* Ba₃Si₂As₄ (space group C2/c, no. 15): r2SCAN+rVV10 calculated density 4.69 g cm⁻³, decomposition energy ΔEd (compound minus competing phases) -6 meV atom⁻¹, atomisation energy per atom 4.17 eV atom⁻¹